Calculations on cubic WFe4Al (F-43m) with MGGAC yield a density of states within about 0.4 eV of the Fermi level of 0.547 states/eV per atom, a spin polarisation near the Fermi level of 19.41 % and a largest spin moment on one atom of 2.506 μB.
Calculations on Pd_Ru (site 7 of 9) in trigonal Ru9Ir7 (P3m1) (dopant: Pd, 3.7%) with DFT (PBEsol) yield a density of states within about 0.4 eV of the Fermi level of 0.931 states/eV per atom.